DFT results

| compound | space group | functional | remark | result |
|---|---|---|---|---|
| cesium palladium platinum sulfide Cs$_{2}$PdPt$_{2}$S$_{4}$ | Fmmm, orthorhombic | r²SCAN | - | enthalpy of formation -0.9 eV/atom |
| Ba3Y2O5Se | P4/mmm | r²SCAN | without LO-TO splitting | highest-frequency Γ mode without LO–TO splitting 663 cm^-1 |